Computed values

Calculations on Y₆GeTe₂Se₃ in No. 12 with r2SCAN+rVV10 yield a plasma frequency ωp of 3.45 eV, an rms electron group velocity at EF of 5.54 ×10⁵ m/s, a resistivity–mean free path product (ρλ) of 23.8 ×10⁻¹⁶ Ω m², a lowest free-carrier plasma energy of 3.30 eV, a largest principal plasma frequency of 3.70 eV and a figure of merit ρλ along the optimal transport axis of 21.5 ×10⁻¹⁶ Ω m². With DFT (r2SCAN), we obtain for Sr₂AgAu in No. 26 a plasma frequency ωp of 3.47 eV, an rms electron group velocity at EF of 5.30 ×10⁵ m/s, a resistivity–mean free path product (ρλ) of 23.0 ×10⁻¹⁶ Ω m², a lowest free-carrier plasma energy of 2.93 eV, a largest principal plasma frequency of 3.79 eV and a figure of merit ρλ along the optimal transport axis of 19.5 ×10⁻¹⁶ Ω m².